zirconium at the Σ5 (310)[001] symmetric tilt grain boundary in fcc aluminum, segregation site: most open Al, boundary area per solute atom = 1.01 nm²; r²SCAN (remark: this method missed its lab check; may depend on the cell's size); impurity segregation energy with respect to the substitutional position in bulk Al (negative = attractive): -0.72 eV